{"compound": "monoclinic ZrO2", "space_group": "P21/c", "system": "La on Zr's site next to interstitial H, charge -1, spin 1/2, about C1 symmetry, nucleus: Zr with 7 O at 2.14 to 2.23 Å and 1 H at 2.37 Å, with the most spin", "method": "r²SCAN on HSE06 geometries", "remark": "not checked against measurements; this charge is never the stable one", "quadrupolar coupling constant of ⁹¹Zr [MHz]": -20.5}